Q: What does HSE06 give for an In atom (bonded to 4 O at 2.03 to 2.17 Å; 3.5 Å from the defect's centre; 1.0 Å into the amorphous InGaZnO4 from the interface) at an O vacancy with 2 N in place of 2 O beside it (charge +6; 4.0 Å into the amorphous InGaZnO4 from the interface) in a stack of model 2 of an amorphous SiO2 film on amorphous InGaZnO4 (remark: one small model of the interface; includes a wider rearrangement of the stack; an unsure alignment; atoms move off their sites; the defect has rebonded away from its first site)?
A: The q_In (IAO, ground state) is 1.33 e.

Q: What does r2SCAN+rVV10 give for wurtzite Zn0.67Mg0.33O(0001) sandwiched between short-circuited N-terminated WN(0001) electrodes (8 cation planes thick, ordered alloy with zigzag chains of the rarer cation, NiAs-type WN strained to fit the film, abrupt single-domain model, at the interface that the polarization points toward) (remark: not checked against measurements; an electrode reconstructed)?
A: The surface density of contacts between the film's Zn and the electrode's N is 7.3 per nm², the smallest interatomic separation between film-side Zn and electrode-side N is 2.11 angstrom, the average Zn(film)–N(electrode) contact distance is 2.11 angstrom, the surface density of contacts between the film's Mg and the electrode's N is 7.3 per nm², the smallest interatomic separation between film-side Mg and electrode-side N is 2.27 angstrom and the average Mg(film)–N(electrode) contact distance is 2.30 angstrom.

Q: What does HSE06 ΔSCF on r2SCAN+rVV10 geometries give for an N atom (bonded to 3 C, and to Zr of the surface) of intact adsorbed NEt3 on surface-hydroxylated m-ZrO2(-111) (4.5 OH_br/nm²) (coverage 0.75 per nm²) (remark: not checked against measurements)?
A: The core-level N 1s binding-energy shift (relative to N bonded to 3 C in gaseous NEt3) is -0.15 eV.

Task: estimate the r2SCAN-D4/SMD//B3LYP-D4 with no outer waters result for [Ti(H2O)6]³⁺ + NO3⁻ ⇌ [Ti(NO3)(H2O)5]²⁺ + H2O in water (ligand, in any protonation state: nitrate) (remark: the same calculation in ωB97M-V/SMD missed its lab check; the method's mean absolute error on like measurements is 10.1 log units).
Answer: common logarithm of the equilibrium binding constant at 25 °C 8.2

Q: What does RPBE//r2SCAN+rVV10 give for the etch step Br2(g) → Br (on 1 Hf and 1 O) + Br (on 2 Hf), with the surface's Hf-O formed, and Hf-O parted (Br2 breaking its Br-Br bond) on bare (001) surface of monoclinic HfO2 (1.06 nm² cell) (remark: not checked against measurements; the surface is metastable, as it has a lower form)?
A: The binding energy of the reactant on the surface before reaction (negative if bound) is -0.34 eV and the ΔE from the separated reactants to the product is -0.16 eV.

Task: estimate the rev-vdW-DF2 result for a bilayer of HfSSe (S-Hf-Se from the bottom) on HfS2 in AbC AbC stacking (sites lettered from the bottom, anions in capitals, strained to a common lattice) (remark: not checked against measurements).
Answer: valence band edge referenced to the upper vacuum level -5.839 eV and CB edge position vs. top vacuum level -5.326 eV

Q: What does r2SCAN + Landauer transport give for NiAl (CsCl structure) Σ3 (111)[1-10] STGB containing Mo substituted for Al (1.76 solute atoms per nm²) (remark: this method missed its lab check on pure metals' clean boundaries; may not be converged)?
A: The impurity-induced excess boundary resistance (resistance × area) is 0.607 fΩ m², the resistance-area product is 1.31 fΩ m², the mean reflection coefficient for electrons is 58.5 % and the conductance per area from the Landauer formula is 0.4480 ×10¹⁵ S/m².

Task: estimate the HSE06 on r2SCAN+rVV10 geometries result for the (010) 180° DW in polar Pca21-phase Hf0.964Si0.036O2 (with the tetragonal pattern reversed and the polar layers in register, which is locally Pbca, one random arrangement of 168 sites) (remark: not checked against measurements).
Answer: domain-wall energy 4 mJ/m² and mean wall-motion energy barrier, wall kept planar, one step, with O staying in its cation tetrahedron 451 mJ/m²